## conversion of Si(OH)2(NH2)(OSiH3) and H2O to Si(OH)3(NH2) and SiH3(OH) in an aqueous medium, undissociated molecules at 1 mol/L in pure water, no explicit solvent
PBE0-D3(BJ)/SMD//B3LYP-D4 results
remark: checked against only a few measurements
Gibbs free energy of reaction at 25 °C: 5.5 kJ mol⁻¹

## Ni2Si (Pnma), Co on Ni's site, the 4c Ni site whose nearest neighbor is Si at 2.32 Å
GGA-PBEsol results
remark: not checked against measurements
formation energy relative to the most stable Co site in the extreme Ni-rich limit, where a native defect has zero formation energy: 0.07 eV
formation energy relative to the most stable Co site in the extreme Si-rich limit, where a native defect has zero formation energy: 0.07 eV
ΔEf relative to the most stable Co site (midpoint chemical potentials): 0.07 eV

## MoH2Cp2 adsorbed on Si-terminated Mo5Si3(110)
optB88-vdW//rev-vdW-DF2 results
remark: the same calculation in rev-vdW-DF2 missed its lab check
adsorption energy, with more negative values meaning stronger binding: -1.64 eV
formation energy (reference species: Mo(s), CH4(g), H2(g)): 10.14 eV

## gas-phase ion-pair formation e⁻ + AlMe2(nPr) → AlMe2⁺ + nPr⁻ + e⁻
ωB97M-V//ωB97X-D3(BJ) results
remark: not checked against measurements
thermochemical threshold Eth(0 K): 9.48 eV